Computed values

[DFT-PBE] (100) Hf3Ge2 surface [P4/mbm], 10.7 Å thick film (remark: doubtful: it includes the strain energy of another functional's geometry): specific surface energy = 2.2 J/m²
[PET-OMat-S (machine-learned potential)] (001) rock-salt BiSc surface [Fm-3m], 14.9 Å thick film: specific surface energy = 0.5 J/m²
[rev-vdW-DF2] (010) Mo2W surface [Fmmm], 11.1 Å thick film (remark: doubtful: it includes the strain energy of another functional's geometry): specific surface energy = 3.2 J/m²
[DFT (LDA)] α-NiS [P63/mmc], (10-10) surface, 8.8 Å film (remark: doubtful: it includes the strain energy of another functional's geometry): specific surface energy = 0.9 J/m²
[SevenNet-0 (machine-learned potential)] ZrSi2 [Cmcm], (001) surface, 7.4 Å film: specific surface energy = 1.7 J/m²
[PW91] (110) Zn3SO2 surface [Cmc2_1], 10.4 Å thick film (remark: doubtful: it includes the strain energy of another functional's geometry): specific surface energy = 0.7 J/m²
[PET-OMat-S (machine-learned potential)] (100) SnSi4C3Ge2 surface [I-4m2], 3.5 Å thick film: specific surface energy = 0.8 J/m²
[PET-OMAD-S+D3(BJ) (machine-learned potential)] (11-20) HfSiC2 surface [P3m1], 5.0 Å thick film: specific surface energy = 2.2 J/m²
[DFT (LDA)] (110) IrMn2Ge surface [F-43m], 6.2 Å thick film (remark: doubtful: it includes the strain energy of another functional's geometry): specific surface energy = 2.4 J/m²
[DFT (LDA)] (110) TaHfSi surface [Fmmm], 6.7 Å thick film (remark: doubtful: it includes the strain energy of another functional's geometry): specific surface energy = 2.7 J/m²
[DFT-PBE] (10-10) NiAs-type CrSb surface, 10.4 Å thick film: specific surface energy = 0.9 J/m²
[PBEsol+D3(BJ)] (110) cubic GaN surface, 6.4 Å thick film (remark: doubtful: it includes the strain energy of another functional's geometry): specific surface energy = 2.4 J/m²
[PET-OMat-S (machine-learned potential)] (010) NiCoSi2 surface [Pmc2_1], 11.7 Å thick film: specific surface energy = 2.9 J/m²
[SevenNet-l3i5 (machine-learned potential)] (11-20) HfLi2F6 surface [P-31m], 7.5 Å thick film: specific surface energy = 0.9 J/m²
[r²SCAN+rVV10] (100) ordered NiGe0.5Si0.5 surface [P2_1], 14.0 Å thick film (remark: doubtful: it includes the strain energy of another functional's geometry): specific surface energy = 1.0 J/m²
[DFT-PBE] (100) Ca2As surface [I4/mmm], 4.6 Å thick film: specific surface energy = 0.4 J/m²
[DFT-PBEsol] (100) PtCoW2P2 surface [Pmn2_1], 4.0 Å thick film (remark: doubtful: it includes the strain energy of another functional's geometry): specific surface energy = 2.2 J/m²
[DFT-r2SCAN] Sc2Ni2In [P4/mbm], (100) surface, 7.1 Å film (remark: doubtful: it includes the strain energy of another functional's geometry): specific surface energy = 1.6 J/m²
[rSCAN] (0001) dhcp Co surface [P6_3/mmc], 13.9 Å thick film (remark: doubtful: it includes the strain energy of another functional's geometry): specific surface energy = 2.3 J/m² [experiment: Co (phase not stated): mean surface energy = 1.95 J/m² (at melting point)]
[DFT-PBEsol] (110) AgO4I surface [I-42m], 3.7 Å thick film (remark: doubtful: it includes the strain energy of another functional's geometry): specific surface energy = 0.2 J/m²
[DFT-PBEsol] orthorhombic PdS2 [Pbca], (010) surface, 5.6 Å film: specific surface energy = 0.4 J/m²
[DFT-PBEsol] AlTaO4 [C2/m], (001) surface, 18.5 Å film: specific surface energy = 0.9 J/m²
[DFT-r2SCAN] (11-20) CuPt-ordered InAs0.5Sb0.5 surface, 8.9 Å thick film: specific surface energy = 0.4 J/m²
[PET-OMat-S (machine-learned potential)] (100) Al4YN5 surface [C2/m], 13.0 Å thick film: specific surface energy = 2.2 J/m²